Simulation summary

With PET-OMat-S (machine-learned potential), we obtain for monoclinic Cd1 Co6 Hf4 Mg3 [Pm] a lowest zone-center optical phonon frequency (negative if imaginary) of 68.49 1/cm. With SevenNet-0 (machine-learned potential), we obtain for ZnAl4P4S [R3m] a lowest zone-center optical phonon frequency (negative if imaginary) of 56.34 1/cm. With PBEsol, we obtain for In5Ga2As7 [R3m] a lowest zone-center optical phonon frequency (negative if imaginary) of 25.47 1/cm. With PET-MAD-S 1.6 (machine-learned potential), we obtain for monoclinic Ca1 Pb1 Sn1 Sr1 Te4 [P2/m] a lowest zone-center optical phonon frequency (negative if imaginary) of 39.04 1/cm.